formula & case & method & remark & result \\
\hline
breakdown of CHCHCH already adsorbed on Al/Ir-terminated IrAl(110) into C$_2$H$_2$* and CH* & - & rev-vdW-DF2 & not checked against measurements & reaction energy (each species adsorbed separately) 0.21 eV \\
a-SiOCN (11 at.% H, Si$_{40}$O$_{40}$N$_{18}$C$_{10}$H$_{14}$ supercell) & reaction Si-C + H2 → Si-H + H-C of one molecule with one Si-C bond, lowest found in a search over such bonds & r²SCAN+rVV10 & this method missed its lab check on reaction energies; the glass is a bond-switching model & reaction energy (from the free gas and the empty glass, negative if favourable) -2.11 eV \\
the reaction ring-C6* → chain-C6* on Si-terminated PtSi(011) (axes b < a < c) & chain-C6: a chain of bare carbon atoms, ring-C6: a ring of bare carbon atoms & rev-vdW-DF2 & not checked against measurements & reaction energy (each species adsorbed separately) -0.94 eV \\
hydroxylated wurtzite ZnO(0001) with 5.6 bridging OH/nm² & reaction O-H* + SiH2Cl2 → O-SiH2Cl* + HCl (first ligand exchange), 1.08 nm² cell & rev-vdW-DF2//r²SCAN+rVV10 & not checked against measurements; the polar slab has an unscreened field & reaction energy (from the separated reactants to the separated products, at the best site found) -0.64 eV \\
bare Ru(0001) & reaction HfCl4 → HfCl3* + Cl* at a full inhibitor layer of ethanol (bound by EtOH → C2H5O* + ½ H2; 5.7 per nm²), less one molecule per cell,, 1.57 nm² cell & optB88-vdW//r²SCAN+rVV10 & not checked against measurements; the inhibitors move aside, over an unknown barrier & reaction energy (from the separated reactants to the adsorbed products) -2.75 eV \\
OCH$_3$-covered SiO$_2$(101) in the α-cristobalite phase with an areal density of 4.9 OCH$_3$/nm² & reaction aniline → C6H6N(CH3)* + H* (in which the surface's O-C bond parts, with what it took from the surface in brackets), 1.63 nm² cell & r²SCAN+rVV10 & not checked against measurements; a product has no bond to the surface, and might desorb & reaction energy (from the separated reactants to the adsorbed products) -1.08 eV \\
CH$_2$CCHCH* + O* → CH$_2$CCHC* + OH* on Rh(111) & - & rev-vdW-DF2 & not checked against measurements & reaction energy (each species adsorbed separately) 0.25 eV \\
*CH$_2$NH$_2$ → *CHNH$_2$ + *H on TaSi$_2$(10$\bar{1}$2) (Si-terminated) & - & rev-vdW-DF2 & not checked against measurements; the surface itself rearranges & reaction energy (each species adsorbed separately) 0.36 eV \\
otherwise H-covered Si(001)-2×1 & reaction SiCl2(g) → SiCl2* (addition to dangling bonds; the Si atom bridges the two sites) at the two atoms of one dimer (bare Si and bare Si), 2.36 nm² cell & HSE06-D3(BJ)//r²SCAN+rVV10 with a ωB97M-V cluster correction & not checked against measurements & reaction energy (from the separated reactants to the product) -2.49 eV \\
amorphous ZrO2 & reaction Zr-O + H2O → Zr-OH + H-O of one molecule with one Zr-O bond, at one 1.99 Å bond picked for a low transition state, with the attacked Zr bonded to 6 O, and the leaving O to 2 Zr at an angle of 119° to the bond & PBE0-D3(BJ) on r²SCAN+rVV10 geometries & the same calculation in r2SCAN+rVV10 missed its lab check on reaction energies; a learned potential made the glass; other bonds change too; the search is unsure in glasses with a metal; the attacked bond doesn't fully break & reaction energy (from the free gas and the empty glass, negative if favourable) -0.52 eV \\
the reaction ring-C6* → chain-C6* on Si-terminated MnP-type RhSi(011) (axes b < a < c) & chain-C6: a chain of bare carbon atoms, ring-C6: a ring of bare carbon atoms & RPBE//rev-vdW-DF2 & not checked against measurements & reaction energy (each species adsorbed separately) -1.15 eV \\
reaction cyclo[CH(SiCl2)CHCHCHCH]* → cyclo[CH(SiCl)CHCHCHCH]* + Cl* on Si-terminated TiSi(210) (axes b < c < a) & - & optB88-vdW//rev-vdW-DF2 & not checked against measurements & reaction energy (each species adsorbed separately) -0.10 eV \\
bare W(110) & reaction HfCl4 → HfCl3* + Cl* at a full inhibitor layer of 3-hexyne (bound by hexyne → C6H9* + ½ H2; 3.4 per nm²), 1.48 nm² cell & r²SCAN+rVV10 & not checked against measurements & reaction energy (from the separated reactants to the adsorbed products) 0.69 eV \\
β-Si3N4(0001) with 6.0 NH2 and 6.0 NH per nm² & reaction N-SiH2I* + H → N-SiHI* + H2 (hydrogen abstraction by a radical; following N-H* + SiH2I2 → N-SiH2I* + HI; the grafted Si is bonded to one NH of the surface), 1.50 nm² cell & RPBE//r²SCAN+rVV10 & not checked against measurements & reaction energy (from the separated reactants to the separated products) -0.93 eV; reaction energy (from the separated reactants to the adsorbed products, before desorption) -0.92 eV; desorption energy of the gaseous product 0.00 eV \\
hydroxylated monoclinic HfO$_2$($\bar{1}$11) with 2.3 terminal OH, 2.3 bridging OH and 2.3 H$_2$O per nm² & etch step *Hf + *OH + HI(g) → *Hf-I + H2O(g) (HI turning OH into H2O), 1.31 nm² cell & rev-vdW-DF2//r²SCAN+rVV10 & not checked against measurements & reaction energy (from the separated reactants to the separated products) -0.43 eV; reaction energy (from the separated reactants to the adsorbed products, before desorption) -1.43 eV; desorption energy of the gaseous product 1.01 eV \\
breakdown of SiH$_3$SiH$_2$SiH$_2$ already adsorbed on Co/Si-terminated CoSi(100) into SiH$_3$SiH$_2$* and SiH$_2$* & - & optB88-vdW//rev-vdW-DF2 & not checked against measurements; an adsorbate has partly split & reaction energy (each species adsorbed separately) 0.09 eV \\
reaction Ti(N(CH3)2)2(NH2)(Cp)* → Ti(N(CH3)2)2(Cp)* + NH2* on N/Ti-terminated TiN(100) & - & RPBE//rev-vdW-DF2 & this method puts whole depositions too far uphill & reaction energy (each species adsorbed separately) -0.15 eV \\
H-terminated Ge(100)-(2×1), one H per surface dimer atom & reaction Ge-H* + SiMe3(NMe2) → Ge-NMe2* + SiHMe3 (SiMe3(NMe2) = (dimethylamino)trimethylsilane), 1.28 nm² cell & HSE06-D3(BJ)//r²SCAN+rVV10 & not checked against measurements & reaction energy (from the separated reactants to the adsorbed products) 0.02 eV; reaction energy (from the separated reactants to the separated products) 0.31 eV; desorption energy of the gaseous product 0.29 eV \\
a-Al$_2$O$_3$ with an OH site density of 7.2 sites/nm² & reaction Ru(tmm)(CO)3 → Ru(tmm)(CO)2* + CO (Ru(tmm)(CO)3 = tricarbonyl(trimethylenemethane)ruthenium) at a full inhibitor layer of bis(dimethylamino)dimethylsilane (bound by SiMe2(NMe2)2 + H* → SiC4H12N* + C2H7N; 1.8 per nm²), 1.11 nm² cell & HSE06-D3(BJ)//r²SCAN+rVV10 & not checked against measurements; one patch of a glass that a learned potential made; the slab has a lower form & reaction energy (from the separated reactants to the adsorbed products) 1.40 eV; reaction energy (from the separated reactants to the separated products) 1.50 eV \\
surface reaction NH* + O* → OH* + N* on the Ir(111) surface & - & r²SCAN+rVV10//rev-vdW-DF2 & not checked against measurements & reaction energy (each species adsorbed separately) 0.43 eV \\
C$_2$H$_2$* dissociation to CHC* + H* on the (110) face of the γ phase of TiAl, Al-terminated & - & rev-vdW-DF2 & not checked against measurements & reaction energy (each species adsorbed separately) -0.34 eV \\
Al–N(CH$_3$)$_2$ bond cleavage, Al(N(CH$_3$)$_2$)* → Al* + N(CH$_3$)$_2$*, on Al/Rh-terminated RhAl (110) & - & optB88-vdW//rev-vdW-DF2 & this method puts whole depositions too far uphill & reaction energy (each species adsorbed separately) 0.84 eV \\
fragmentation of the cyclic adsorbate C(CH$_2$CH$_3$)(SiCl)CHCHCHCH into ethyl-Cp and SiCl adspecies on the silicon-terminated (111) facet of CoSi$_2$ & - & rev-vdW-DF2 & not checked against measurements & reaction energy (each species adsorbed separately) -0.22 eV \\
dissociation of adsorbed IrCl$_2$ into adsorbed IrCl and an adsorbed Cl atom on Si-terminated IrSi(011) (axes b < a < c) & - & rev-vdW-DF2 & this method puts whole depositions too far uphill & reaction energy (each species adsorbed separately) -0.54 eV \\
MoO(OH)(ad) → Mo(OH)(ad) + O(ad) on β-Mo$_2$N(001) (Mo/N-terminated) & - & r²SCAN+rVV10//rev-vdW-DF2 & this method puts whole depositions too far uphill & reaction energy (each species adsorbed separately) 1.56 eV \\
SiFI₃* → SiFI₂* + I* on the Si-terminated tetragonal WSi₂(112) surface & - & rev-vdW-DF2 & not checked against measurements; the surface itself rearranges & reaction energy (each species adsorbed separately) -1.69 eV \\
dissociation of SiOC(CH$_3$)(CHC(CH$_3$)(O))* into acac* and Si* on Mo(321) & acac: acetylacetonate & optB88-vdW//rev-vdW-DF2 & not checked against measurements & reaction energy (each species adsorbed separately) -0.65 eV \\
pristine Cu(111) & reaction Hf(NEtMe)4 → C12H31HfN4* + H* (by C-H scission; Hf(NEtMe)4 = tetrakis(ethylmethylamido)hafnium) at a full inhibitor layer of 3-hexyne (bound by hexyne → C6H9* + ½ H2; 2.7 per nm²), 1.48 nm² cell & r²SCAN+rVV10 & not checked against measurements; a product has no bond to the surface, and might desorb; the inhibitors move aside, over an unknown barrier & reaction energy (from the separated reactants to the adsorbed products) 0.60 eV \\
SiCl$_2$CH$_3$(a) → CH$_3$(a) + SiCl$_2$(a) on the cobalt (0001) surface & - & rev-vdW-DF2 & not checked against measurements & reaction energy (each species adsorbed separately) 0.18 eV \\
SiBrN(CH$_3$)$_2$* → N(CH$_3$)$_2$* + SiBr* on Si-terminated tetragonal MoSi$_2$(112) & - & RPBE//rev-vdW-DF2 & not checked against measurements; the surface itself rearranges & reaction energy (each species adsorbed separately) -0.26 eV \\
surface dissociation step AlHI* + * → AlI* + H* on Al/Co-terminated CoAl(110) & - & optB88-vdW//rev-vdW-DF2 & this method puts whole depositions too far uphill & reaction energy (each species adsorbed separately) -0.16 eV \\
hydroxyl-covered β-Ga$_2$O$_3$(010) surface bearing 5.8 terminal and 5.8 bridging OH groups nm⁻² & reaction O-H* + InMe2(dmp) → O-InMe(dmp)* + CH4 (first ligand exchange; dmp = 3-dimethylaminopropyl), 1.37 nm² cell & r²SCAN+rVV10 & not checked against measurements; other bonds change too & reaction energy (from the separated reactants to the separated products) -1.73 eV; reaction energy (from the separated reactants to the adsorbed products, before desorption) -1.97 eV; desorption energy of the gaseous product 0.24 eV \\